Computed values

optB88-vdW//r2SCAN+rVV10 gives the reaction SiPh(OMe)3 → SiPh(OMe)2* + OMe* (SiPh(OMe)3 = trimethoxy(phenyl)silane) on pristine Mo(110) (1.12 nm² cell) (remark: r2SCAN+rVV10 missed its lab check on barriers; crowded by its periodic images) an activation barrier (from the adsorbed state) of 0.51 eV and a transition-state energy (relative to the separated reactants) of -3.30 eV.